DFT results

crystal & case & method & remark & ionization potential change ΔI compared with the bare slab (bulk valence band top to vacuum level, both faces averaged) [eV] \\
\hline
a free-standing (100) film of 6 cation layers cut from β (C2/m) Ga2O3 & indexed on a 12.2 × 3.0 × 5.8 Å cell, 2×1 cell, with 4 H2O taken up on each face per 35 Å² cell & one-shot HSE06 on r2SCAN+rVV10 orbitals and geometries & not checked against measurements; some molecules are loosely bound and turn easily; sensitive to the arrangement of H & -0.61 \\
free-standing ZrO$_2$ slab (parent phase: monoclinic P21/c, orientation: (111), cation layers: 5) & with 3 adsorbed NH$_3$ per face in a 49 Å² surface unit cell & one-shot HSE06 on r2SCAN+rVV10 orbitals and geometries & not checked against measurements; sensitive to the arrangement of H & -2.68 \\
free-standing rutile (P42/mnm) TiO$_2$(100) slab with 6 cation layers & 2×2 slab, coverage of 1 H$_2$O per 54 Å² on each face & one-shot HSE06 on r2SCAN+rVV10 orbitals and geometries & not checked against measurements; sensitive to the arrangement of H & -0.29 \\
freestanding (111)-oriented Hf$_{0.5}$Zr$_{0.5}$O$_2$ thin film 5 cation layers thick, cut from the ferroelectric orthorhombic Pca2_1 phase & polar axis [001], Hf planes alternating with Zr planes, adsorbed F⁻ (positive face) and H⁺ (negative face), each at a coverage of 1 per 45 Å² & one-shot HSE06 on r2SCAN+rVV10 orbitals and geometries & not checked against measurements; sensitive to the arrangement of H & -0.29 \\